Computed values

HfZrO4 (I41/a), neutral H interstitial, 24-atom cell, from the pure elements by SevenNet-0+D3(BJ) (machine-learned potential) → defect formation energy 1.65 eV
GaAl3P2As2 (Amm2), neutral P-on-Ga antisite, 32-atom cell, from the pure elements by PET-OMat-S (machine-learned potential) → defect formation energy 2.28 eV
tetragonal Sr2ZnGa4Ge3 (P-4m2, no. 115), Ge_Ga⁰ defect (site 3 of 3), pure-element reservoirs, 30-atom supercell by hybrid DFT (HSE06) (remark: doubtful: it includes the strain energy of another functional's geometry) → defect formation energy 0.38 eV
trigonal YAgS2 (P3m1, no. 156), S_Ag⁰ defect, pure-element reservoirs, 36-atom supercell by AM05 (remark: doubtful: it includes the strain energy of another functional's geometry) → defect formation energy 1.46 eV